| compound | space group | method | calculated band gap Eg in the photovoltaic cell [eV] |
|---|---|---|---|
| BaLu2O4 (barium lutetium oxide) | Pnma, orthorhombic | HSE06, with r2SCAN's spin-orbit correction | 4.54 |
| SbSe2 | C2/m, monoclinic | HSE06, with r2SCAN's spin-orbit correction | 1.11 |